First-principles data

orthorhombic BaTiO3, K atom occupying a Ba lattice site, in the growth that favours it most by r2SCAN with HSE06 band edges (remark: further charges may be stable; By its imaginary polar vibration the perfect crystal would distort at 0 K, and these numbers are for the undistorted form) => formation energy with Fermi level in mid gap 0.14 eV
Ba2Y(CO3)2F3 (space group Pbcn), S atom occupying a F lattice site, site 8d at 0.09 0.15 0.58, in the growth that favours it most by r2SCAN with HSE06 band edges (remark: further charges may be stable) => formation energy with Fermi level in mid gap 1.29 eV
ScIn(BO3)2 (space group R-3), Mg on Sc's site, in the growth that favours it most by r2SCAN with HSE06 band edges (remark: further charges may be stable) => formation energy with Fermi level in mid gap -0.07 eV
Ga27As26N (space group P1), Mn atom occupying a Ga lattice site, site 1a at 0.7 0.38 0.38, in the growth that favours it most by r2SCAN with HSE06 band edges (remark: further charges may be stable) => formation energy with Fermi level in mid gap 0.24 eV
Ca2Al2Sn2O9 (space group Pbcn), Al on Sn's site, in the growth that favours it most by r2SCAN with HSE06 band edges => formation energy with Fermi level in mid gap 1.15 eV
CaTi2O5 (space group Pbam), Cl atom occupying an O lattice site, site 4f at 0 0.5 0.29, in the growth that favours it most by r2SCAN with HSE06 band edges (remark: further charges may be stable) => formation energy with Fermi level in mid gap 0.02 eV
Ga3O3(PO4) (space group R3m), vanadium atom occupying a Ga lattice site, in the growth that favours it most by r2SCAN with HSE06 band edges => formation energy with Fermi level in mid gap -0.18 eV
ordered Zr0.75Ti0.25O2 (space group I-42m), interstitial Ti, in the growth that favours it most by r2SCAN with HSE06 band edges (remark: further charges may be stable) => formation energy with Fermi level in mid gap -0.84 eV
Na3BP2 (space group P21/c), interstitial B, in the growth that favours it most by r2SCAN with HSE06 band edges (remark: further charges may be stable) => formation energy with Fermi level in mid gap 2.51 eV
Ba2Ga6O11 (space group Pnnm), Cl atom occupying an O lattice site, site 4g at 0.06 0.3 0, in the growth that favours it most by r2SCAN with HSE06 band edges (remark: further charges may be stable) => formation energy with Fermi level in mid gap 1.12 eV
Sr7Hf(BO3)6 (space group R-3), Al on Hf's site, in the growth that favours it most by r2SCAN with HSE06 band edges (remark: further charges may be stable) => formation energy with Fermi level in mid gap -0.62 eV
tetragonal SrTiO3 (space group I4/mcm), Al atom occupying a Ti lattice site, in the growth that favours it most by r2SCAN with HSE06 band edges (remark: By its imaginary polar vibration the perfect crystal would distort at 0 K, and these numbers are for the undistorted form) => formation energy with Fermi level in mid gap -0.08 eV